Task: estimate the PBEsol ΔSCF on r2SCAN geometries result for an Al-for-Mg substitution neighboring a missing O atom in B1 MgO (charge +1, atom: Al with 5 O at 1.94 to 1.98 Å, part of the defect) (remark: such values missed their lab check, which had only other elements).
Answer: Al 2p XPS chemical shift vs. Al on the Mg site (q = +1) -0.55 eV

Q: What does HSE06 ΔSCF on r2SCAN geometries give for an Y-for-Al substitution neighboring a missing N atom in wurtzite AlN (No. 186) (charge +3, atom: Al with 4 N at 1.83 to 2.10 Å and 3 Al at 2.60 Å, 2.7 Å from the defect) (remark: such values missed their lab check, which had only other elements)?
A: The Al 2p BE shift vs. pristine crystal is 1.77 eV.

Task: estimate the PBEsol ΔSCF on r2SCAN geometries result for an Al-for-Y substitution neighboring an O self-interstitial in bixbyite Y2O3 (charge -2, on the Y site with 6 O at 2.25 to 2.33 Å, atom: Al with 4 O at 1.75 to 1.83 Å, part of the defect) (remark: such values missed their lab check, which had only other elements).
Answer: Al 2p XPS chemical shift vs. Al on the Y site (q = 0) -0.83 eV

Q: What does HSE06 ΔSCF give for an Al atom (bonded to 1 H at 1.63 Å and 3 O at 1.71 to 1.74 Å; bonded to the added H; 2.3 Å into the amorphous Al2O3 from the interface) at an O vacancy with added 2 H (charge 0; 2.2 Å into the amorphous Al2O3 from the interface) in a stack of amorphous Al2O3 on amorphous SiO2 (remark: atoms' shifts narrowly missed their lab check; one small model of the interface; the frozen core made Al's shifts 12% off in test molecules)?
A: The Al 2p core-level shift relative to the same atom in the defect-free structure is 0.13 eV.

Q: What does HSE06 ΔSCF on r2SCAN geometries give for Be on Al's site next to a vacancy of As in zinc-blende AlAs (F-43m) (charge +2, atom: Al with 3 As at 2.39 Å, 3.0 Å from the defect) (remark: such values missed their lab check, which had only other elements; one k-point can split like atoms by about 0.3 eV)?
A: The Al 2p BE shift vs. pristine crystal is 1.24 eV.

Q: What does PBEsol ΔSCF on HSE06 geometries give for an Al atom (bonded to 4 O at 1.81 to 1.93 Å and 1 N at 1.84 Å; bonded to the added N; 3.4 Å into the amorphous Al2O3 from the interface) at an O vacancy with added N (charge 0; spin moment 1 μB; 5.2 Å into the amorphous Al2O3 from the interface) in a stack of a-Al2O3/a-InGa3Zn2O8 stack (remark: atoms' shifts narrowly missed their lab check; one small model of the interface; the mean of any spin-split line; includes a wider rearrangement of the stack; the frozen core made Al's shifts 12% off in test molecules)?
A: The Al 2p core-level shift with respect to the mean binding energy in the interior of a-Al2O3 without the defect is -0.62 eV.

Task: estimate the r2SCAN ΔSCF result for a F-for-O substitution neighboring an Y-for-Al substitution in α-Al2O3 (No. 167) (charge -1, atom: Al with 1 F at 1.72 Å and 5 O at 1.85 to 1.97 Å, 1.7 Å from the defect) (remark: such values missed their lab check, which had only other elements).
Answer: Al 2p BE shift vs. pristine crystal -0.38 eV, initial-state component of the aluminum 2p XPS chemical shift, referenced to the defect-free host -0.21 eV and final-state contribution to the Al 2p core-level shift relative to the perfect crystal -0.17 eV

Q: What does PBEsol ΔSCF on HSE06 geometries give for an Al atom (bonded to 4 O at 1.80 to 1.98 Å and 1 Al at 2.71 Å; 1.5 Å from the defect's centre; 1.5 Å into the amorphous Al2O3 from the interface at the C face (000-1) of 4H-SiC) at an O vacancy (charge 0; 2.1 Å into the amorphous Al2O3 from the interface at the C face (000-1) of 4H-SiC) in a stack of Al2O3 on 4H-SiC(0001) (remark: atoms' shifts narrowly missed their lab check; one small model of the interface; the frozen core made Al's shifts 12% off in test molecules)?
A: The Al 2p core-level shift with respect to the mean binding energy in the interior of a-Al2O3 without the defect is -1.16 eV, the initial-state contribution to the Al 2p core-level shift relative to the mean line position inside defect-free amorphous Al2O3 is -0.25 eV and the Al 2p final-state shift, referenced to the mean peak position in the interior of the pristine amorphous Al2O3 is -0.91 eV.

Task: estimate the HSE06 ΔSCF on r2SCAN geometries result for substitutional Al neighboring interstitial Ni in diamond cubic Si (No. 227) (charge -1, atom: Al with 4 Si at 2.38 to 2.48 Å and 1 Ni at 2.39 Å, part of the defect) (remark: such values missed their lab check, which had only other elements; one k-point can split like atoms by about 0.3 eV).
Answer: Al 2p XPS chemical shift vs. Al on the Si site (q = -1) 0.11 eV

Task: estimate the HSE06 ΔSCF on r2SCAN geometries result for an Al-for-Ga substitution neighboring a Ti-for-Ga substitution in beta-Ga2O3 (charge +1, on the Ga site with 6 O at 1.94 to 2.07 Å, atom: Al with 6 O at 1.87 to 2.01 Å, part of the defect) (remark: such values missed their lab check, which had only other elements).
Answer: Al 2p XPS chemical shift vs. Al on the Ga site (q = 0) 0.51 eV

Q: What does PBEsol ΔSCF on HSE06+D3(BJ) geometries give for an Al atom (bonded to 3 O at 1.71 to 1.86 Å and 1 S at 2.23 Å; bonded to the added S; 2.1 Å into the amorphous Al2O3 from the interface) at S on O's site (charge 0; 1.0 Å into the amorphous Al2O3 from the interface) in a stack of single-layer MoS2 with an amorphous Al2O3 overlayer (remark: atoms' shifts narrowly missed their lab check; one small model of the interface; the frozen core made Al's shifts 12% off in test molecules)?
A: The Al 2p core-level shift with respect to the mean binding energy in the interior of a-Al2O3 without the defect is -0.82 eV, the initial-state contribution to the Al 2p core-level shift relative to the mean line position inside defect-free amorphous Al2O3 is -0.53 eV and the Al 2p final-state shift, referenced to the mean peak position in the interior of the pristine amorphous Al2O3 is -0.29 eV.

Task: estimate the r2SCAN ΔSCF result for an Al-for-Hf substitution neighboring a Ti-for-Hf substitution in m-HfO2 (charge -1, atom: Al with 6 O at 1.85 to 2.12 Å, part of the defect) (remark: such values missed their lab check, which had only other elements).
Answer: Al 2p XPS chemical shift vs. Al on the Hf site (q = -1) 0.01 eV, initial-state contribution to the Al 2p core-level shift relative to substitutional Al on the Hf site in charge state -1 0.03 eV and final-state contribution to the Al 2p core-level shift relative to Al on the Hf site in charge state -1 -0.02 eV